- CsMgCl3 (P63/mmc): r2SCAN+rVV10 atomic volume 27.4 A^3/atom
- Sr2Al2O5 (Ima2): r²SCAN atomic volume 12.4 A^3/atom